DFT results

2H-MoSe2 (P63/mmc); DD-RSH-CAM with spin-orbit coupling; calculated smallest vertical gap relative to the band gap Eg, both from DD-RSH-CAM 0.36 eV
LiSnMoF6 (P-31c), wavelength: 193; HSE06 hybrid DFT; index of refraction at λ = 193 nm (HSE06) 1.97; birefringence at 193 nm from the HSE06 band structure 0.121
In3SnO6 (R-3); r2SCAN meta-GGA; lowest principal value of ρe-ph at 300 K from the r2SCAN functional 16.75 μΩ-cm
NdCr19O48 (R3); r2SCAN+U; volumetric mass density 2.98 g/cm^3; energy relative to competing phases 26 meV atom⁻¹
lead zirconium telluride Pb6ZrTe8 (#225); r2SCAN+rVV10; volumetric mass density 7.37 g/cm^3; energy relative to competing phases 28 meV atom⁻¹; cohesive energy per atom 3.53 eV atom⁻¹
radium hafnium oxide RaHfO3 (#221); r2SCAN, harmonic; lowest Γ-point optical phonon frequency (r2SCAN, negative if imaginary) 113 cm⁻¹; highest optical phonon frequency at the Gamma point calculated with r2SCAN without LO/TO splitting 475 cm⁻¹; ω_min at cell-doubling q-points (r2SCAN, negative if imaginary) 77 cm⁻¹; max. imag. phonon freq. (r2SCAN, listed as negative, 0 if none) 0 cm⁻¹; highest phonon frequency calculated with r2SCAN 776 cm⁻¹; r²SCAN mean phonon frequency 276 cm⁻¹
potassium niobate (KNbO3) (#9); r2SCAN meta-GGA; volumetric mass density 4.00 g/cm^3; energy relative to competing phases 59 meV atom⁻¹; cohesive energy per atom 5.88 eV atom⁻¹; vs measured: KNbO3 (perovskite type): density 4.62 g/cm³ (X-ray cell volume)
K-Ba-Bi compound KBaBi (#216), temperature: 300; r2SCAN meta-GGA; lattice contribution to the c-axis thermal conductivity at 300 K from Boltzmann transport theory at the r2SCAN level 2.69 W/(m·K)
LiMgScTeSe2 (R3m); r2SCAN meta-GGA; volumetric mass density 4.11 g/cm^3; energy relative to competing phases 46 meV atom⁻¹; cohesive energy per atom 3.97 eV atom⁻¹
manganese iron nitride Mn3Fe2N3 (#139), double counting: fixed, bands: r2scan, kelvin: 600, wavelength: 5000; r2SCAN+DMFT at 600 K with no U on the anions and a fixed double counting, paramagnetic, from the conductivity under 0.5 eV; plasma energy ħω_p from σ1(ω) below 0.5 eV in dynamical mean-field theory 3.92 eV
calcite-type GaBO3 (R-3c); r2SCAN meta-GGA; volumetric mass density 4.96 g/cm^3; energy relative to competing phases -29 meV atom⁻¹; cohesive energy per atom 5.82 eV atom⁻¹
lanthanum iridium oxide LaIrO3 (#62), (201) surface plane; r2SCAN meta-GGA; IP 3.53 eV
potassium lanthanum aluminum silicide KLaAl4Si4 (#164); r2SCAN meta-GGA; ΔHf -0.28 eV atom⁻¹
yttrium zirconium sulfide Y2ZrS5 (#62); r2SCAN+rVV10; volumetric mass density 4.41 g/cm^3; energy relative to competing phases -28 meV atom⁻¹; cohesive energy per atom 5.97 eV atom⁻¹
Hf3Mo (R-3m); r2SCAN meta-GGA; volume 19.9 Å^3/atom
cesium titanium molybdenum oxide Cs2TiMo3O12 (#1), (110) surface plane; r2SCAN meta-GGA; surface energy 0.13 J m⁻²